Calculated properties

| Crystal | Space group | Case | Theory | Remark | Result |
|---|---|---|---|---|---|
| W(CH3)F5 adsorbed on W(110) | - | - | rev-vdW-DF2 | some starts fell apart, so it may be short-lived | shortest adsorbate-surface W-W bond length 2.61 angstrom; closest C(ads)–W(surf) contact 2.54 angstrom; closest H(ads)–W(surf) contact 2.05 angstrom; closest F(ads)–W(surf) contact 2.06 angstrom; length of the W–C bond in the adsorbed state 2.21 angstrom; length of the C–H bond in the adsorbed state 1.20 angstrom |
| isolated neutral C–Al atom pair | - | lowest-lying state found, classical elastic scattering, repulsive part of the interaction, vs. relative kinetic energy | scalar-relativistic CCSD(T) | not checked against measurements | cross section for momentum transfer at an energy of 100 eV 1.76 Å²; cross section for momentum transfer at an energy of 300 eV 0.867 Å²; cross section for momentum transfer at an energy of 1000 eV 0.359 Å²; cross section for momentum transfer at an energy of 3000 eV 0.126 Å² |
| ML SnSe2/ML In2S3 vdW heterostructure (In2S3 in the polar α-In2Se3 phase) | - | 1×1/1×1 stack, matching strain applied to the polar layer, its 6-fold side facing SnSe2 and its polarization P pointing away | HSE06 on r2SCAN+rVV10 geometries | not checked against measurements | VBM vs. upper vacuum level (at 0.25 of Γ→M) -6.546 eV; VBM weight on layer 1 from the bottom 0.00 %; VBM weight on layer 2 from the bottom 100 %; conduction band edge at Γ with respect to the vacuum level above the slab -5.525 eV; proportion of the conduction-band-edge state localised in layer 1 from the bottom 96 %; proportion of the conduction-band-edge state localised in layer 2 from the bottom 4 % |
| clean (100) surface of TiN | - | bis(ethylbenzene)molybdenum adsorbed on a full inhibitor layer of acetylacetone (enol) (bound by Hacac → C5H7O2* + ½ H2; 3.4 per nm²), less one molecule per cell,, 1.78 nm² supercell | transition-state theory on optB88-vdW//r2SCAN+rVV10 | not checked against measurements; its electronic state is in doubt; with estimated vibrations | activation energy for molecular desorption from the Arrhenius equation at 250 °C 0.84 eV; log10(k_des/s⁻¹) for molecular desorption at 150 °C 8.4; log10(k_des/s⁻¹) for molecular desorption at 250 °C 10.3; log10(k_des/s⁻¹) for molecular desorption at 350 °C 11.6 |
| 0.25 ML O(fcc)/Ir(111)-(2×2) | - | surface Ir atom (bonded to H and 9 Ir; 1.2 Å below the adsorbate-free surface's top heavy atom) beside intact adsorbed C2H6, surface concentration Γ = 0.98 nm⁻² | RPBE ΔSCF on r2SCAN+rVV10 geometries | - | Ir 4f7/2 binding energy (referenced to the Fermi level, calibrated to one measured line) 60.20 eV; E_B(Ir 4f7/2) − E_B(substrate Ir 4f7/2) -0.61 eV |
| Mn on Mo's site in free-standing monolayer 2H-MoTe2 | - | - | HSE | such sites, shapes and spins missed their lab check | nearest-neighbor Mn–Te distance in charge state +1 2.69 angstrom; Bader partial charge on the Mn atom, cell charge +1 0.76 e; nearest-neighbor Mn–Te distance in charge state 0 2.67 angstrom; Bader partial charge on the Mn atom, cell charge 0 0.77 e; nearest-neighbor Mn–Te distance in charge state -1 2.66 angstrom; Bader partial charge on the Mn atom, cell charge -1 0.78 e |
| the reaction Ru(Me-amd)(CO)* → Ru(CO)* + Me-amd* on Ru(10-15) | - | Me-amd: N,N'-dimethylacetamidinate | optB88-vdW//rev-vdW-DF2 | this method puts whole depositions too far uphill | reaction energy for separately adsorbed reactants and products -0.25 eV |
| Mo(110), with half a layer of O in threefold hollows (2×1) | - | C atom (in CH3O; bonded to 3 H and O) of reacted SiMe3(OMe) (split into C3H9Si (on O) and CH3O (on Mo)), coverage 0.89 per nm² | PBEsol ΔSCF on r2SCAN+rVV10 geometries | not checked against measurements; other products may be lower | core-level C 1s binding-energy shift (relative to C bonded to 3 H and O in gaseous SiMe3(OMe), after adding the adsorbate-free surface's work function) -0.82 eV |
| NiAl | Pm-3m | substrate-free layer, 1.07 nm thick, parallel to the (111) plane, 13-atomic-layer slab, Al termination on both surfaces, ordered N overlayer adsorbed on the upper one at a coverage of 7.1 atoms/nm² | RPBE on rescaled r2SCAN geometries | not checked against measurements | adsorption energy per N atom relative to ½ N2 (negative = bound, no ZPE) 0.22 eV |
| beta-Si3N4 | - | Si–Hf complex (SiN–HfSi), charge +4, Cs symmetry, local vibrational mode: the 2nd highest of 4 found about its light atoms, mostly of atoms other than the defect's Si, in a phonon gap | HSE06 at r2SCAN's lattice | its lab check passed, but had no case like this; further local modes may be missing | harmonic vibrational frequency 805 cm-1 |
| gas-phase reaction AlH(N(CH3)2)2 → AlH(N(CH3)2)(CH3N) + CH3 | - | - | ωB97M(2)//PBE0-D3(BJ) | not checked against measurements | ΔH_298K of reaction 369.4 kJ mol⁻¹ |
| Ta2N | P-31m | vacancy-mediated Mo diffusion, on the Ta sublattice, in a pair with one Ta vacancy | HSE06 on r2SCAN geometries | not checked against measurements; a hybrid on so coarse a k-mesh is unreliable in a metal; activation energies built on it missed their lab check | barrier to migration parallel to the (001) plane 3.83 eV |